First-principles data

1. InGaSn6 (P4/mmm): r²SCAN In 5s projected DOS at the Fermi level (states/eV per In atom) 0.17, In 5p projected DOS at the Fermi level (states/eV per In atom) 0.24, Ga 4s projected DOS at the Fermi level (states/eV per Ga atom) 0.11, Ga 4p projected DOS at the Fermi level (states/eV per Ga atom) 0.28, Sn 5s projected DOS at the Fermi level (states/eV per Sn atom) 0.087, Sn 5p projected DOS at the Fermi level (states/eV per Sn atom) 0.42